| Compound | Symmetry | Theory | Result |
|---|---|---|---|
| Ag3CuIn2 | Pm | r2SCAN meta-GGA | unit cell dimension a 3.111 Å; cell length b 4.614 Å; c 7.641 Å; ρ_calc 9.521 g/cc; avg. NN distance rNN 2.859 Å; conventional unit-cell parameter β 101.3 degrees |
| Cd6HgS6Se | R3m | HSE06 hybrid DFT | unit cell dimension a 4.191 Å; c 71.86 Å; ρ_calc 5.223 g/cc; avg. NN distance rNN 2.556 Å |